DFT results

trigonal tellurium (P3121), +3% equibiaxial strain in (0001), other strain components zero | PBE+D3(BJ) | strain energy: 11.19 meV atom⁻¹ | average in-plane normal stress (+ tensile, − compressive): 1.706 GPa
LaLuAl2O6 (R32) | r²SCAN | me*: 1.47 m0
ordered GaTe0.5Se0.5 (P3m1), P3m1 chemical order, 17% hetero-pairs | PBEsol+D3(BJ) (remark: doubtful: it includes the strain energy of another functional's geometry) | enthalpy of formation: -0.37 eV atom⁻¹
TbNi2Al3 (P6/mmm) | GGA-PBE | cell length a: 9.026 Å | unit cell dimension c: 4.073 Å; vs experiment: a = 8.93, c = 3.972 Å (HoNi2.6Ga2.4 type)
HfF2I2 (Cmmm), under 0.5 GPa pressure | PET-OMAD-S+D3(BJ) (machine-learned potential) | lowest optical-branch frequency at the BZ center (negative for an imaginary mode): 34.66 cm-1
ordered GaP0.5As0.25Sb0.25 (Pmm2), (100)-plane biaxial strain: -1% | GFN1-xTB (tight binding) | volume per atom: 24.0 Å^3/atom
Hf3SnO8 (P-4m2) | HSE06@PBE | calculated Eg (direct): 4.002 eV
Lu2MnS4 (Fd-3m), +1.5% uniaxial strain along [110], other dimensions held | GGA-PBEsol | average nearest-neighbor distance ⟨dNN⟩: 2.481 Å | min. S–1NN distance: 2.408 Å | maximum distance from S to its first-shell neighbors: 2.662 Å
InNbC2 (P63mc), +2.4% equibiaxial strain in (11-20), other strain components zero | HSE06@PBE | calculated Eg (direct): 1.705 eV
V5NiO9F3 (Cm) | PBE+U | net spin moment: 0.44 μB/atom
Bi2InSb3S9, nanosheet | r²SCAN+rVV10 (remark: doubtful) | E_vac − E_VBM: 5.90 eV
BiTeCl (P63mc), +0.8% biaxial strain in the (0001) plane | PBE+D3(BJ) (remark: doubtful) | direction-averaged optical dielectric constant: 9.513 | long-wavelength refractive index n∞ averaged over polarisation directions: 3.084
SnSSe (C2/m) | PBE+D3(BJ) | volume per atom: 24.2 Å^3/atom
hexagonal cadmium telluride, initial space group Cmc21 | r²SCAN | Debye temperature from elastic constants: 158.2 K; vs experiment: CdTe (cubic, F-43m): Debye temperature = 162 K (300 K)
Ba2ZrGeO6 (Fm-3m) | PET-OMAD-S (machine-learned potential) | volume per atom: 13.1 Å^3/atom
Ba2ScSbO6 (P4/mmm), P4/mmm order with 67% unlike pairs | GGA-PBE | relative energy vs. Fm-3m ordering: 34.87 meV atom⁻¹